With DFT-r2SCAN, we obtain for Pt8CuAg3 (space group P-4m2) (remark: doubtful: it includes the strain energy of another functional's geometry) an E_mix (ref. Pt2Ag and Pt2Cu, both Fd-3m) of 2.969 meV atom⁻¹.

With DFT-r2SCAN, we obtain for Pt8Cu3Ag (space group P-4m2) (remark: doubtful: it includes the strain energy of another functional's geometry) an E_mix (ref. Pt2Ag and Pt2Cu, both Fd-3m) of -0.034 meV atom⁻¹.